DFT results

r2SCAN+rVV10 gives Cs2SrCuCl6 in I4/mmm an enthalpy of formation of -2.06 eV/atom.
r²SCAN predicts that Sr2Pd4ZnSi3 in P-4m2 has an enthalpy of formation of -0.73 eV/atom.
r²SCAN predicts that the Ti-W-Tc compound TiWTc in Cmcm has an enthalpy of formation of -0.41 eV/atom.
r2SCAN+U predicts that SrMn2O6 in P-31m has an enthalpy of formation of -1.88 eV/atom.
r²SCAN predicts that AgCu2O4 in I41/a has an enthalpy of formation of -0.46 eV/atom.
r²SCAN predicts that the Pd-Zn-Al compound PdZnAl$_3$ in Cmce has an enthalpy of formation of -0.30 eV/atom.
r²SCAN predicts that zirconium cobalt germanide (Zr$_3$CoGe$_2$) in Pnma has an enthalpy of formation of -0.73 eV/atom.
r²SCAN gives strontium cerium thorium nitride (Sr$_2$CeThN$_4$) in P2/m an enthalpy of formation of -1.46 eV/atom.